Relaxed structures from a DFT study of these cases:
- an O vacancy with added S near the interface of orthorhombic Hf0.5Zr0.5O2(100) on amorphous SiO2
- an O vacancy near the interface of orthorhombic Hf0.5Zr0.5O2(100) on amorphous SiO2

They can include metastable forms and reference structures, such as a clean host or a free molecule. Learned potentials proposed many of the starting structures, and made any amorphous part.

A periodic cell (Hf25O173SSi37Zr25, charge +5, net moment 1 μB), relaxed in r2SCAN:
261
Lattice="11.3069 0 0 0.0483 11.343 0 0 0 25.8547" pbc="T T T"
O 2.76 6.003 0.032
O 6.692 1.07 0.117
O 4.665 7.795 0.239
O 9.257 1.871 0.261
O 0.25 6.742 0.255
O 7.102 8.812 0.269
O 2.392 10.86 0.34
O 4.812 4.135 0.375
Hf 0.994 4.924 0.84
Zr 2.404 1.827 0.909
Zr 9.05 4.104 0.88
Zr 11.262 8.584 1.106
Zr 4.565 5.898 1.166
Zr 6.811 10.724 1.23
Hf 5.87 2.782 1.292
Hf 8.168 7.407 1.349
Hf 3.597 9.509 1.32
Hf 10.441 0.594 1.376
O 1.891 8.418 1.726
O 8.77 10.703 1.704
O 4.232 1.568 1.779
O 10.857 3.689 1.801
O 6.491 6.227 1.811
O 0.912 1.077 2.444
O 7.649 3.323 2.386
O 1.986 3.41 2.415
O 9.88 7.928 2.505
O 5.338 10.112 2.463
O 3.194 5.596 2.562
O 8.819 5.617 2.558
O 11.034 10.214 2.647
O 6.486 1.033 2.703
O 4.114 7.975 2.783
O 0.656 6.145 2.877
O 5.263 3.976 2.998
O 7.465 8.633 3.005
O 3.008 10.72 3.014
O 9.765 1.6 3.081
Zr 2.333 7.289 3.544
Zr 4.644 0.556 3.629
Zr 0.233 2.845 3.555
Zr 6.995 5.11 3.581
Zr 9.234 9.701 3.654
Hf 3.396 4.076 3.921
Hf 10.242 6.313 3.937
Hf 7.94 1.829 3.956
Hf 5.645 8.575 4.01
Hf 1.22 10.896 3.95
O 3.452 1.976 4.442
O 10.319 4.254 4.496
O 5.809 6.519 4.488
O 1.257 8.802 4.468
O 8.054 11.106 4.506
O 0.489 1.282 5.02
O 7.282 3.565 5.032
O 2.732 5.805 5.03
O 9.552 8.098 5.023
O 5.033 10.346 5.06
O 1.647 3.551 5.192
O 8.44 5.846 5.215
O 10.695 10.384 5.225
O 6.116 1.312 5.269
O 3.985 8.064 5.412
O 9.144 2.023 5.73
O 4.651 4.235 5.671
O 0.165 6.54 5.655
O 6.956 8.834 5.735
O 2.452 11.068 5.738
Zr 2.307 1.8 6.234
Zr 9.104 4.091 6.228
Zr 0.045 8.63 6.188
Zr 6.821 10.914 6.244
Zr 4.563 6.277 6.251
Hf 10.356 0.645 6.535
Hf 1.309 5.117 6.545
Hf 5.852 2.888 6.599
Hf 8.117 7.426 6.55
Hf 3.634 9.673 6.635
O 8.663 10.843 7.135
O 4.12 1.79 7.214
O 10.911 3.976 7.189
O 6.405 6.313 7.15
O 1.867 8.604 7.169
O 0.809 1.119 7.592
O 3.06 5.642 7.594
O 9.847 7.998 7.634
O 7.625 3.444 7.693
O 5.398 10.213 7.701
O 8.79 5.703 7.85
O 11.025 10.209 7.788
O 6.519 1.171 7.91
O 1.928 3.367 7.885
O 4.195 7.986 8.071
O 0.691 6.328 8.264
O 9.78 1.731 8.391
O 5.25 4.05 8.354
O 7.502 8.565 8.478
O 3.071 10.814 8.454
Zr 2.363 7.394 8.813
Zr 9.163 9.804 8.819
Zr 0.164 2.87 8.937
Zr 6.962 5.245 8.861
Zr 4.763 0.615 8.953
Hf 1.173 10.868 9.02
Hf 10.186 6.499 9.147
Hf 7.926 1.974 9.241
Hf 3.406 3.961 9.18
Hf 5.668 8.699 9.314
O 1.38 8.886 9.835
O 3.472 1.881 9.913
O 10.52 4.51 9.912
O 5.829 6.59 9.857
O 8.151 11.286 9.897
O 2.771 5.77 10.119
O 0.735 1.166 10.164
O 9.594 8.247 10.277
O 10.676 10.455 10.316
O 7.366 3.757 10.387
O 8.482 6.013 10.425
O 5.246 10.494 10.365
O 6.193 1.623 10.573
O 1.625 3.527 10.591
O 4.229 8.113 10.932
O 9.305 2.239 10.955
O 4.536 4.078 10.952
O 0.152 6.795 10.958
O 6.886 8.97 11.279
Zr 4.404 6.082 11.411
Zr 0.052 8.839 11.398
Zr 9.091 4.262 11.469
Zr 2.291 1.704 11.563
O 2.054 10.808 11.621
Zr 6.883 11.32 11.628
Hf 10.181 0.558 11.668
Hf 1.078 5.249 11.716
Hf 8.287 7.494 11.833
Hf 6.012 3.276 12.146
O 6.207 5.512 12.351
O 10.875 3.974 12.523
Hf 5.215 8.858 12.53
O 8.592 11.312 12.548
O 2.716 6.102 12.6
S 2.514 9.643 12.587
O 0.387 1.535 12.675
O 3.647 1.138 12.939
O 9.783 8.274 12.852
O 10.954 10.345 12.947
O 8.803 5.822 12.996
O 6.2 1.491 13.116
O 1.966 3.386 13.218
O 7.895 3.6 13.258
O 6.959 7.819 13.426
O 5.49 10.587 13.386
Si 0.365 2.938 13.466
O 4.685 7.117 13.503
O 4.597 3.649 13.586
O 0.643 5.928 13.679
Si 6.145 6.436 13.729
Si 4.932 0.755 13.851
Si 10.198 9.351 14.022
O 2.32 10.131 14.117
Si 2.123 6.26 14.178
Si 8.223 4.891 14.251
Si 3.207 3.67 14.379
O 0.149 8.691 14.773
O 11.149 2.785 14.913
O 6.816 5.537 14.853
O 2.463 7.646 14.927
O 2.876 5.109 15.013
O 9.041 9.604 15.097
Si 1.658 9.005 15.196
O 4.826 0.919 15.446
O 2.883 2.533 15.465
O 9.193 4.896 15.502
O 0.305 0.336 15.979
Si 11.06 1.835 16.224
Si 4.102 2.042 16.427
O 9.537 7.387 16.418
O 9.488 1.722 16.53
O 5.018 3.378 16.583
Si 9.129 8.952 16.631
O 1.683 9.598 16.673
Si 9.585 5.816 16.82
Si 0.452 10.563 17.178
O 0.578 2.647 17.333
O 7.484 3.19 17.301
O 10.992 5.165 17.272
O 10.365 9.739 17.337
O 7.709 9.13 17.397
Si 8.693 2.276 17.831
Si 6.047 3.718 17.801
O 3.642 1.547 17.886
O 8.641 5.621 18.085
Si 11.172 3.823 18.195
O 6.115 5.28 18.22
O 0.798 11.327 18.537
O 8.115 1 18.605
O 9.756 3.171 18.682
Si 7.032 8.943 18.9
O 5.58 2.82 19.059
Si 7.393 5.887 19.059
O 5.41 9.006 19.128
Si 4.261 1.935 19.366
O 0.829 4.193 19.4
O 7.407 7.455 19.372
O 1.288 6.867 19.663
O 7.672 10.072 19.849
Si 8.403 0.132 19.934
Si 0.253 10.913 20.016
O 4.694 0.578 20.095
O 0.509 9.335 20.114
O 10.006 11.198 20.108
O 3.32 2.735 20.426
Si 1.167 5.409 20.37
O 3.044 8.735 20.414
O 7.521 5.099 20.458
Si 1.529 8.194 20.573
Si 4.653 8.796 20.568
O 0.948 0.433 21.136
O 2.583 5.148 21.081
O 7.951 1.021 21.177
O 5.084 4.477 21.215
O 5.166 7.451 21.318
Si 3.593 3.969 21.47
O 11.321 5.509 21.516
O 5.065 9.948 21.633
Si 4.685 0.174 21.668
Si 6.597 4.678 21.716
O 1.093 7.828 22.114
O 3.258 0.404 22.343
O 7.17 3.309 22.328
Si 7.207 1.706 22.392
Si 1.692 0.642 22.528
O 5.733 1.063 22.52
Si 0.329 6.516 22.733
Si 5.419 7.032 22.85
O 6.513 5.841 22.859
O 1.415 2.119 23.141
O 3.45 3.658 23.069
O 4.013 6.593 23.549
O 10.318 6.75 23.629
O 1.23 10.901 23.647
O 8.075 1.385 23.738
O 1.466 5.88 23.713
O 5.971 8.263 23.775
Si 2.533 2.825 24.101
Si 2.667 6.686 24.416
O 2.252 8.253 24.846
O 3.315 1.711 24.975
Si 7.895 1.895 25.223
Si 10.101 6.436 25.208
Si 1.096 11.089 25.218
Si 5.701 8.735 25.268
O 1.857 3.55 25.466
O 10.598 4.761 25.457
O 7.387 3.396 25.601
O 5.108 10.187 25.712
O 0.57 1.215 25.768
O 8.57 5.899 25.796
O 9.612 7.996 25.812
O 11.129 10.274 25.85

A periodic cell (Hf25O173SSi37Zr25, charge +6), relaxed in r2SCAN:
261
Lattice="11.3069 0 0 0.0483 11.343 0 0 0 25.8547" pbc="T T T"
O 6.657 1.077 0.08
O 2.783 6.023 0.087
O 9.228 1.872 0.239
O 4.857 7.686 0.19
O 7.173 8.84 0.24
O 0.23 6.755 0.262
O 2.364 10.923 0.327
O 4.796 4.095 0.355
Zr 2.384 1.823 0.85
Zr 9.049 4.101 0.83
Hf 1.012 4.94 0.765
Hf 3.467 9.289 0.961
Zr 11.218 8.607 1.069
Zr 4.564 5.845 1.162
Zr 6.75 10.71 1.176
Hf 10.409 0.597 1.337
Hf 5.863 2.759 1.264
Hf 8.158 7.394 1.327
O 4.201 1.583 1.745
O 8.728 10.709 1.696
O 10.851 3.702 1.762
O 6.499 6.199 1.827
O 1.775 8.437 1.842
O 0.863 1.09 2.413
O 7.629 3.326 2.367
O 1.979 3.405 2.384
O 5.294 10.092 2.388
O 8.82 5.599 2.544
O 9.855 7.925 2.489
O 3.192 5.593 2.599
O 10.995 10.218 2.617
O 6.451 1.026 2.671
O 4.088 7.945 2.659
O 0.643 6.117 2.912
O 5.241 3.976 2.988
O 7.429 8.609 2.987
O 2.952 10.732 3.007
O 9.729 1.61 3.061
Zr 4.555 0.504 3.522
Zr 0.207 2.844 3.495
Zr 6.979 5.098 3.543
Zr 2.324 7.303 3.504
Zr 9.188 9.703 3.593
Hf 7.893 1.822 3.908
Hf 3.364 4.055 3.891
Hf 10.229 6.298 3.903
Hf 5.58 8.581 3.905
Hf 1.194 10.886 3.891
O 3.427 1.959 4.438
O 10.274 4.239 4.492
O 5.769 6.506 4.504
O 1.22 8.796 4.5
O 8.015 11.1 4.475
O 0.457 1.276 4.997
O 7.245 3.553 5.03
O 9.503 8.086 5.009
O 4.992 10.323 4.999
O 2.691 5.786 5.054
O 1.606 3.538 5.166
O 8.376 5.834 5.215
O 10.618 10.385 5.185
O 6.085 1.31 5.259
O 3.904 8.055 5.349
O 9.082 2.011 5.727
O 4.62 4.227 5.687
O 0.098 6.519 5.679
O 6.905 8.816 5.705
O 2.4 11.068 5.738
Zr 11.284 8.635 6.127
Zr 2.283 1.792 6.185
Zr 9.067 4.068 6.185
Zr 4.518 6.264 6.176
Zr 6.788 10.902 6.16
Hf 10.328 0.642 6.474
Hf 1.26 5.088 6.502
Hf 8.076 7.423 6.498
Hf 5.824 2.863 6.567
Hf 3.585 9.672 6.563
O 8.611 10.842 7.124
O 4.103 1.777 7.202
O 10.876 3.919 7.165
O 1.785 8.649 7.185
O 6.295 6.41 7.28
O 0.772 1.115 7.574
O 3.005 5.649 7.619
O 9.793 7.987 7.645
O 5.346 10.227 7.597
O 7.554 3.482 7.729
O 10.982 10.204 7.737
O 8.693 5.697 7.842
O 6.497 1.174 7.916
O 1.917 3.362 7.881
O 4.095 8.048 8.088
O 0.607 6.275 8.27
O 9.744 1.693 8.378
O 5.201 4.101 8.394
O 7.481 8.593 8.464
O 3.059 10.827 8.451
Zr 2.246 7.375 8.722
Zr 9.149 9.828 8.772
Zr 4.73 0.627 8.9
Zr 0.13 2.838 8.892
Zr 6.885 5.239 8.854
Hf 1.153 10.848 8.946
Hf 10.085 6.471 9.116
Hf 5.665 8.751 9.14
Hf 7.904 1.945 9.231
Hf 3.339 4.053 9.177
O 10.416 4.463 9.81
O 3.517 1.943 9.92
O 1.381 8.863 9.893
O 8.131 11.253 9.93
O 5.597 6.865 10.1
O 0.813 1.123 10.156
O 2.803 5.896 10.208
O 5.365 10.423 10.221
O 9.464 8.238 10.317
O 10.674 10.447 10.267
O 7.347 3.72 10.396
O 8.382 6.003 10.431
O 6.176 1.589 10.615
O 1.636 3.584 10.568
O 9.336 2.211 10.914
O 0.04 6.723 10.949
O 4.55 4.138 10.996
Zr 11.208 8.764 11.326
Zr 9.123 4.222 11.42
Zr 2.334 1.742 11.528
Hf 10.163 0.537 11.644
Zr 4.44 6.025 11.561
O 2.397 10.765 11.641
Zr 6.836 11.253 11.646
Hf 1.124 5.3 11.743
O 6.79 8.914 11.757
Hf 8.243 7.366 11.959
Hf 6.078 3.22 12.121
O 3.803 8.819 12.15
O 10.937 3.965 12.447
O 6.358 5.481 12.359
S 2.448 9.51 12.443
O 8.574 11.287 12.529
O 0.415 1.509 12.642
O 2.713 6.25 12.655
O 9.772 8.205 12.892
O 10.964 10.286 12.866
O 3.697 1.238 12.967
O 8.886 5.703 13.013
O 6.234 1.486 13.149
O 2.008 3.399 13.168
O 8.049 3.452 13.212
Hf 5.577 8.757 13.309
Si 0.403 2.928 13.412
O 4.64 3.744 13.565
O 5.489 10.639 13.598
O 0.655 5.922 13.705
O 4.813 6.857 13.732
O 7.142 7.523 13.836
Si 4.943 0.844 13.927
Si 6.247 6.123 13.887
Si 10.239 9.322 14.004
O 2.561 9.933 13.961
Si 2.121 6.259 14.245
Si 8.388 4.693 14.266
Si 3.238 3.67 14.356
O 0.248 8.73 14.71
O 11.195 2.837 14.863
O 6.913 5.121 14.901
O 2.871 5.08 15.022
O 2.497 7.6 15.058
O 9.086 9.586 15.077
Si 1.743 9.003 15.187
O 2.902 2.535 15.435
O 4.86 0.997 15.517
O 9.356 4.862 15.502
O 0.311 0.404 15.9
Si 11.081 1.906 16.191
O 9.62 7.38 16.398
O 9.506 1.809 16.474
Si 4.083 2.106 16.476
O 4.986 3.445 16.633
Si 9.195 8.94 16.627
O 1.771 9.738 16.587
Si 9.659 5.814 16.833
Si 0.488 10.648 17.112
O 0.604 2.707 17.303
O 7.476 3.17 17.318
O 10.447 9.752 17.263
O 11.057 5.21 17.354
O 7.772 9.104 17.385
Si 8.722 2.287 17.817
Si 6.052 3.717 17.844
O 3.587 1.589 17.906
O 8.637 5.611 18.03
Si 11.208 3.837 18.239
O 6.137 5.273 18.275
O 0.722 0.116 18.454
O 8.224 0.961 18.561
O 9.777 3.181 18.673
Si 7.089 8.922 18.904
O 5.589 2.768 19.063
Si 7.443 5.876 19.077
O 5.465 8.946 19.106
Si 4.246 1.921 19.387
O 7.501 7.446 19.38
O 0.826 4.159 19.486
O 1.278 6.829 19.639
O 0.639 9.362 19.838
O 7.707 10.076 19.828
Si 8.472 0.118 19.917
Si 0.316 10.927 19.935
O 4.645 0.531 20.067
O 10.063 11.138 20.125
Si 1.213 5.402 20.417
O 3.087 8.66 20.364
O 3.332 2.728 20.454
O 7.588 5.091 20.475
Si 1.539 8.201 20.472
Si 4.689 8.733 20.545
O 2.676 5.184 21.039
O 1.045 0.392 21.067
O 8.017 1.038 21.134
O 5.147 4.432 21.179
O 5.205 7.397 21.306
Si 3.644 3.985 21.461
Si 4.702 0.123 21.642
O 0.146 5.519 21.632
O 5.096 9.903 21.592
Si 6.642 4.656 21.72
O 0.969 7.986 21.988
O 7.216 3.285 22.323
O 3.299 0.347 22.369
O 5.771 1.03 22.446
Si 7.243 1.682 22.355
Si 1.732 0.626 22.49
Si 0.367 6.672 22.744
O 6.511 5.794 22.875
Si 5.449 7.018 22.856
O 1.466 2.122 23.064
O 3.476 3.706 23.06
O 4.052 6.706 23.623
O 10.313 6.809 23.608
O 1.197 10.926 23.606
O 8.078 1.343 23.719
O 6.121 8.246 23.707
O 1.521 6.271 23.801
Si 2.549 2.842 24.05
Si 2.756 6.965 24.575
O 3.319 1.73 24.939
O 2.567 8.485 25.128
Si 7.872 1.888 25.187
Si 10.096 6.449 25.173
Si 5.809 8.695 25.193
Si 1.073 11.111 25.175
O 1.838 3.564 25.396
O 10.597 4.776 25.405
O 7.377 3.393 25.568
O 5.136 10.121 25.6
O 0.535 1.236 25.728
O 8.564 5.898 25.772
O 9.591 7.996 25.791
O 11.106 10.296 25.814

A periodic cell (Hf25O173SSi37Zr25, charge +6), relaxed in r2SCAN:
261
Lattice="11.3069 0 0 0.0483 11.343 0 0 0 25.8547" pbc="T T T"
O 6.682 1.05 0.086
O 2.778 6.018 0.14
O 9.253 1.817 0.172
O 4.839 7.692 0.224
O 7.177 8.811 0.25
O 0.226 6.722 0.294
O 2.4 10.928 0.343
O 4.814 4.069 0.365
Zr 2.442 1.82 0.839
Zr 9.073 4.063 0.815
Hf 1.019 4.911 0.776
Hf 3.49 9.305 1.043
Zr 11.276 8.595 1.059
Zr 4.594 5.825 1.16
Zr 6.798 10.691 1.19
Hf 10.449 0.59 1.332
Hf 5.903 2.738 1.271
Hf 8.199 7.384 1.344
O 8.777 10.684 1.704
O 4.248 1.552 1.752
O 10.881 3.662 1.754
O 6.526 6.186 1.822
O 1.796 8.428 1.919
O 0.928 1.074 2.41
O 7.686 3.303 2.351
O 2.038 3.406 2.381
O 5.369 10.07 2.425
O 8.864 5.589 2.549
O 9.925 7.906 2.495
O 11.055 10.205 2.618
O 6.504 1.009 2.678
O 3.301 5.591 2.668
O 4.114 7.963 2.714
O 0.717 6.073 2.929
O 9.785 1.595 3.043
O 5.304 3.929 2.994
O 7.494 8.575 3.006
O 3.02 10.705 2.985
Zr 4.626 0.48 3.54
Zr 0.283 2.83 3.483
Zr 7.021 5.094 3.539
Zr 2.375 7.267 3.547
Zr 9.257 9.678 3.6
Hf 7.967 1.805 3.894
Hf 3.433 4.041 3.927
Hf 10.289 6.282 3.906
Hf 5.642 8.542 3.939
Hf 1.264 10.862 3.886
O 3.501 1.945 4.472
O 10.356 4.222 4.48
O 5.818 6.48 4.5
O 8.098 11.096 4.486
O 1.353 8.792 4.578
O 0.536 1.253 4.979
O 7.324 3.54 5.006
O 9.6 8.071 5.018
O 5.051 10.289 5.02
O 2.757 5.771 5.141
O 1.652 3.536 5.165
O 8.461 5.829 5.209
O 10.704 10.346 5.168
O 6.108 1.273 5.26
O 4 8.008 5.427
O 9.171 2.005 5.684
O 4.706 4.213 5.66
O 0.172 6.498 5.697
O 7.003 8.805 5.699
O 2.509 11.067 5.737
Zr 2.305 1.783 6.172
Zr 9.169 4.071 6.161
Zr 4.608 6.222 6.25
Zr 0.064 8.611 6.151
Zr 6.86 10.866 6.162
Hf 10.371 0.603 6.447
Hf 5.971 2.874 6.524
Hf 8.169 7.421 6.508
Hf 1.353 5.087 6.57
Hf 3.667 9.644 6.595
O 8.654 10.82 7.148
O 10.912 3.948 7.249
O 6.455 6.379 7.169
O 1.841 8.745 7.335
O 4.12 2.049 7.406
O 0.818 1.077 7.538
O 5.443 10.162 7.632
O 7.733 3.417 7.659
O 9.868 8 7.669
O 11.005 10.184 7.701
O 1.907 3.308 7.791
O 3.113 5.569 7.771
O 6.579 1.144 7.859
O 8.852 5.694 7.852
O 4.175 7.989 8.136
O 5.424 4.116 8.216
O 9.832 1.624 8.288
O 0.718 6.342 8.28
O 3.186 10.874 8.398
O 7.549 8.584 8.543
Zr 7.055 5.242 8.795
Zr 9.221 9.809 8.812
Hf 1.256 10.723 8.845
Zr 4.889 0.527 8.911
Zr 0.163 2.771 8.872
Hf 3.609 3.606 8.883
Zr 2.346 7.37 8.859
Hf 8.009 1.946 9.167
Hf 10.188 6.569 9.167
Hf 5.704 8.679 9.279
O 5.878 6.593 9.83
O 3.7 1.799 10.003
O 10.717 4.618 9.997
O 1.601 8.947 9.986
O 1.046 1.009 10.088
O 8.4 11.323 10.052
O 10.853 10.429 10.242
O 7.461 3.712 10.303
O 5.513 10.474 10.253
O 1.768 3.52 10.399
O 9.593 8.316 10.367
O 6.321 1.596 10.515
O 8.54 6.026 10.455
O 2.645 6.108 10.626
O 9.611 2.341 10.65
O 4.607 4.147 10.686
O 0.126 6.872 10.915
O 4.575 8.216 11.141
Zr 4.552 6.105 11.277
Zr 9.114 4.231 11.437
Hf 0.955 5.153 11.436
Zr 0.127 8.858 11.43
Hf 10.099 0.561 11.514
Zr 2.33 1.771 11.465
O 7.167 9.095 11.664
Zr 6.934 11.335 11.715
Hf 6.023 3.233 11.947
Hf 8.444 7.45 11.96
O 6.315 5.359 12.234
O 0.407 1.462 12.518
O 10.855 3.88 12.488
O 1.903 9.89 12.539
O 8.503 0.529 12.606
Hf 5.499 8.731 12.806
O 10.605 10.341 12.834
O 3.46 0.904 12.909
O 5.991 1.518 13.019
O 8.848 5.696 13.025
O 10.012 8.059 12.999
O 1.954 3.37 13.065
O 7.975 3.448 13.147
O 4.512 3.663 13.296
O 2.276 7.692 13.258
Si 0.38 2.833 13.369
O 0.832 5.8 13.371
O 4.709 6.823 13.407
S 2.846 9.14 13.386
O 5.519 10.587 13.426
O 7.016 7.521 13.565
Si 6.155 6.123 13.685
Si 4.799 0.723 13.806
Si 10.138 9.342 14.036
Si 3.19 3.758 14.182
Si 8.269 4.688 14.228
Si 1.891 6.405 14.37
O 2.992 5.281 14.663
O 11.287 2.69 14.847
O 6.782 5.18 14.787
O 0.149 9.059 14.882
O 2.685 9.485 14.886
O 8.859 9.506 14.984
O 4.687 0.958 15.387
O 2.891 2.736 15.369
O 9.202 4.825 15.502
O 1.685 7.203 15.75
Si 1.411 8.788 15.812
O 0.275 0.325 16.089
Si 11.111 1.871 16.235
O 9.471 7.374 16.342
Si 4.051 2.142 16.36
O 9.527 1.855 16.477
O 5.068 3.392 16.521
Si 8.895 8.899 16.551
Si 9.549 5.806 16.804
O 7.438 8.983 17.247
O 1.306 9.532 17.194
O 0.625 2.748 17.298
O 10.983 5.224 17.256
O 9.995 9.817 17.304
Si 0.086 10.639 17.348
O 7.497 3.147 17.363
O 3.528 1.657 17.8
Si 8.764 2.29 17.844
Si 6.049 3.691 17.795
O 8.607 5.643 18.068
Si 11.198 3.89 18.196
O 6.102 5.253 18.212
O 0.118 0.222 18.643
O 8.354 0.936 18.58
O 9.796 3.222 18.683
Si 6.844 8.891 18.807
O 5.524 2.781 19.011
Si 7.361 5.884 19.06
O 5.236 8.905 19.076
Si 4.159 1.967 19.304
O 7.329 7.458 19.347
O 0.816 4.28 19.419
O 7.452 10.107 19.646
O 1.183 6.936 19.668
Si 8.262 0.083 19.944
O 4.546 0.582 20.002
O 0.479 9.453 19.964
Si 11.273 10.957 20.148
O 3.247 2.794 20.363
Si 1.174 5.486 20.401
O 2.946 8.776 20.441
O 7.518 5.117 20.466
Si 1.413 8.29 20.539
O 9.727 10.952 20.517
Si 4.55 8.785 20.566
O 7.648 1.067 21.033
O 2.645 5.26 21.003
O 5.085 4.458 21.128
O 0.725 0.516 21.177
O 5.064 7.457 21.34
Si 3.578 4.022 21.401
Si 4.573 0.19 21.583
O 0.134 5.532 21.644
O 5.03 9.98 21.555
Si 6.563 4.692 21.706
O 0.89 8.013 22.057
O 3.123 0.372 22.212
Si 7.051 1.722 22.347
O 7.116 3.325 22.341
Si 1.592 0.676 22.504
O 5.552 1.131 22.471
Si 0.336 6.665 22.778
O 6.426 5.835 22.852
Si 5.369 7.062 22.872
O 3.415 3.713 22.997
O 1.389 2.159 23.118
O 10.276 6.776 23.629
O 1.184 10.926 23.627
O 7.959 1.333 23.656
O 4.003 6.735 23.683
O 6.068 8.278 23.72
O 1.491 6.278 23.844
Si 2.539 2.854 24.037
Si 2.711 6.98 24.639
O 3.328 1.729 24.897
Si 7.874 1.856 25.149
Si 10.097 6.426 25.196
O 2.496 8.487 25.221
Si 5.797 8.694 25.224
Si 1.107 11.105 25.196
O 1.875 3.568 25.404
O 10.611 4.75 25.403
O 7.399 3.364 25.558
O 0.576 1.235 25.743
O 5.139 10.12 25.651
O 8.577 5.875 25.792
O 9.613 7.985 25.807
O 11.137 10.293 25.827
